Computed values

r2SCAN gives an O atom (bonded to 3 In; 3.31 Å from the defect) at interstitial H (charge -1; as H on metal; nearest metals Zn at 1.7 Å, Zn at 1.8 Å, In at 2.4 Å, In at 3.2 Å and Ga at 3.2 Å) in amorphous In-Ga-Zn oxide (In:Ga:Zn = 4:2:3) (remark: such values missed their lab check; a learned potential made the glass; usually not the lowest form at this charge; includes a lasting rearrangement of the glass) an electric quadrupole coupling constant C_Q of the O-17 nucleus of 5.60 MHz and an EFG asymmetry parameter η of 0.32. HSE06 (relaxed in HSE06) gives interstitial O in amorphous In-Ga-Zn oxide (In:Ga:Zn = 10:1:1) (at a site where it rests at charge 0 as a peroxide ion, with O bonded to Zn at 2.00 Å, In at 2.14 Å, and O bonded to In at 2.17 Å, In at 2.41 Å, Fermi level at the conduction band minimum, against ½O2) (remark: a learned potential made the glass; not checked against measurements, and a related check on crystals missed; one site in one model; a lower form of another sort isn't counted) a ΔEf (charge -1) of 0.44 eV. PBEsol gives cleavage through a sheet of Ge on Fe sites in the (110) plane of Fe (iron) [Im-3m] (Γ_Ge = 4.55 nm⁻² (1 per 4 primitive 2D cells), cell charge q = 0, cleaved between atomic planes spaced by 1.97 Å) a largest magnetic moment on any atom after rigid separation by 2.2 Å of 2.54 Bohr magnetons and a max. atomic magnetic moment (rigid cleavage, fully separated) of 2.54 Bohr magnetons. r2SCAN+rVV10 gives a Ga dangling bond (backed by three N) near the interface of SiO2 on the polar faces of GaN (0.7 Å into the GaN from interface 1, the Ga face, (0001), of GaN against SiO2, total charge 0, reaction: among the atoms of Ga• + HCl, a step that breaks O-H and forms Ga-Cl) (remark: one path at one site in one model; not checked against measurements) a ΔEIS vs. DB⁰ + HCl(g) of -0.68 eV and a total-energy change from separated reactants to separated products of 0.44 eV. r2SCAN gives an In atom (bonded to 5 O; 2.77 Å from the defect) at interstitial H (charge +1; as a hydroxyl; nearest metals Zn at 2.6 Å, In at 2.6 Å, In at 2.8 Å, Zn at 2.8 Å and Ga at 3.0 Å) in amorphous In-Ga-Zn oxide (In:Ga:Zn = 1:1:2) (remark: not checked against measurements; a learned potential made the glass; without the cell's charged background, about 0.2 eV higher per unit of positive charge; with the core hole its sign may differ) an initial-state In 1s core-level binding energy shift relative to the In average in the defect-free film of 0.17 eV and an In 1s binding energy shift without final-state effects, relative to the same atom in the absence of the defect of 0.03 eV. ωB97M-V//ωB97X-D3(BJ) gives the gas-phase dissociation Zr(SiMe3)Cl3⁻ → ZrCl3 + SiMe3⁻ (remark: not checked against measurements) a dissociation energy at 0 K of 3.12 eV. RPBE ΔSCF on r2SCAN+rVV10 geometries gives a surface Cu atom (bonded to H and 9 Cu, and to Ge of the adsorbate; 0.1 Å above the adsorbate-free surface's top heavy atom; one of 2 alike) beside intact adsorbed Ge2H6 on bare Cu(111) (coverage 1.14 per nm²) (remark: its lab check passed, but had no case like this; partly dissociated, with a bond stretched by over 18%; at best metastable, as a reacted form is lower) a Cu 2p3/2 BE (vs. EF, one-point calibration to experiment) of 933.17 eV and a Cu 2p3/2 CLS relative to the substrate component of 0.36 eV. PBEsol with spin–orbit coupling + Landauer transport predicts that the bcc Mo(110) / one sheet of graphene / bcc W(110) junction (stacking order bottom→top, 8:11:8 surface-cell matching, strains up to 2.3%, each layer's close-packed direction rotated by 11°, then 11°, relative to the one beneath, sheet aligned by its zigzag rows) (remark: the same calculation in r2SCAN missed its lab check on sharp joins of pure metals; an idealized interface; a layer is distorted or partly rebuilt) has a resistance-area product of 2.21 fΩ m², a 1 − T̄ for electrons incident from the lower Mo (T̄ = mean transmission probability) of 74.2 %, a R̄ (incident from top W) of 60.2 % and a Landauer–Büttiker conductance per unit area of 0.3043 ×10¹⁵ S/m². optB86b-vdW on r2SCAN geometries gives Au substituting for Ti in TiSi2 (titanium disilicide) [Fddd] (remark: not checked against measurements) an Au impurity formation energy, referenced to bulk Au and bulk Ti of 2.96 eV. HSE06 gives interstitial H in a stack of monoclinic HfO2(001) between TaN(001) electrodes (3.3 Å inside the electrode from interface 1, 7.5×10¹³ per cm²) (remark: one site in one model; includes a wider rearrangement of the stack; not checked against measurements) a defect formation energy at the electrode Fermi level, referenced to H2 molecules of 0.75 eV. r2SCAN+rVV10 predicts that the band of the Si-H stretch of SiH3 bonded to Si (3 modes per cell) at the reacting site after the step SiH4(g) → SiH3* + H* (at two bonded surface atoms (bare Si and bare Si)) on H-terminated Si(110) (apart from the reaction site) (cell covering 1.3 square nanometres) (remark: the product may have lower forms) has a d_avg of the bonds involved in the stretching mode of 1.485 Å and a Cartesian force constant of the bonded pair projected onto the bond axis of 16.6 eV/Å². r2SCAN-D4//PBE0-D3(BJ) predicts that the gas-phase reaction GaMe2(NMe2) → GaMe(NMe2) + Me (remark: not checked against measurements) has a bond dissociation enthalpy at 298 K of 296.4 kJ mol⁻¹. B2GP-PLYP-D3(BJ)//ωB97X-D3(BJ) predicts that gaseous Hf(MeCp)⁻ (triplet, anion of: (methylcyclopentadienyl)hafnium) (remark: a ground state's spin is unsure; spin-contaminated; more diffuse functions might bind the anion more) has a S–T gap E_singlet − E_triplet (without ZPVE) of 0.02 eV. CCSD(T)//ωB97X-D3(BJ) predicts that the production of NH2⁻ plus Ir(NH2)2 by dissociative attachment of a free electron to vapor-phase Ir(NH2)3 (remark: not checked against measurements; includes a large, rough spin-orbit shift) has a thermochemical threshold Eth(0 K) of 2.63 eV. optB88-vdW//rev-vdW-DF2 gives cyclo[CH2CH2CHCHCH] adsorbed on Si-terminated Mo5Si3(110) (remark: the same calculation in rev-vdW-DF2 missed its lab check) a formation energy with CH4(g) and H2(g) as reference states of 4.14 eV. B2GP-PLYP-D3(BJ)//ωB97X-D3(BJ) gives the gas-phase ion-pair formation e⁻ + SO2Br2 → SO2Br⁺ (rearranged) + Br⁻ + e⁻ (remark: not checked against measurements) a thermochemical threshold Eth(0 K) of 8.27 eV. r2SCAN+rVV10//rev-vdW-DF2 gives *CH2NH2 → *CH2NH + *H on Al3Ta(110) (Al-terminated) (remark: the same calculation in rev-vdW-DF2 missed its lab check) a forward barrier Ea,fwd, referenced to the adsorbed reactant of 1.23 eV. r2SCAN with HSE06 band edges predicts that F substituting for C in 4H-silicon carbide (2b site, CN = 4 (Si), d_avg = 1.88 Å) has a highest thermodynamically stable charge state of 3 e. B2GP-PLYP-D3(BJ)//ωB97X-D3(BJ) predicts that the gas-phase dissociative ionization e⁻ + TeHMe → TeMe + H⁺ + 2 e⁻ (remark: not checked against measurements) has a thermochemical threshold Eth(0 K) of 16.17 eV. DD-PBE0 on HSE06 geometries gives the O self-interstitial in polar orthorhombic hafnium oxide [Pca2_1] (charge +1, spin 1/2, about C1 symmetry, nucleus: Hf with 8 O at 2.04 to 2.30 Å, 2.19 Å from the atom with the most spin) (remark: this charge is never the stable one; the electron may be partly the host's own; the isotropic part lacks core polarization) an A_iso(¹⁷⁷Hf) of -8.57 MHz and a dipolar ¹⁷⁷Hf hyperfine coupling constant T (A∥ = a_iso + 2T) of -0.30 MHz. PBE0-D3(BJ)//ωB97X-D3(BJ) gives the gas-phase dissociative electron attachment e⁻ + HCOOMe → OCH3 + HCO⁻ (parent molecule: methyl formate) (remark: not checked against measurements) a thermochemical threshold Eth(0 K) of 3.92 eV. HSE06 on r2SCAN geometries gives an In atom (bonded to 4 O; to 6 O without the defect; 2.49 Å from the defect) at an O vacancy (charge +2; the missing O was bonded to 4 In; nearest metals In at 2.4 Å, In at 2.4 Å, In at 2.5 Å, In at 2.7 Å and Zn at 3.0 Å) in amorphous oxide of In and Zn in the atomic ratio 1:2 (remark: such values missed their lab check, which had only other elements; a learned potential made the glass; the structure isn't a minimum in HSE06) a quadrupole coupling constant C_Q of ¹¹⁵In of -198 MHz. optB88-vdW//rev-vdW-DF2 predicts that the reaction SiCl2F2* → SiClF2* + Cl* on Si-terminated PtSi(011) (axes b < a < c) (remark: the same calculation in rev-vdW-DF2 missed its lab check) has a forward barrier Ea,fwd, referenced to the adsorbed reactant of 0.49 eV and an energy of the activated complex relative to the reactant in the gas phase of 0.06 eV. r2SCAN predicts that an In atom (bonded to 6 O; 3.35 Å from the defect) at an O vacancy holding two H (charge 0; as two H on metals; the missing O was bonded to 2 In, 1 Ga and 1 Zn; nearest metals Ga at 1.7 Å, Zn at 2.0 Å, In at 2.2 Å, In at 2.6 Å and Zn at 3.3 Å) in a-InGaZnO4 (cooling rate 3 K/ps) (remark: not checked against measurements; a learned potential made the glass; with the core hole its sign may differ) has an initial-state In 1s core-level binding energy shift relative to the In average in the defect-free film of -0.10 eV and an In 1s binding energy shift without final-state effects, relative to the same atom in the absence of the defect of 0.07 eV.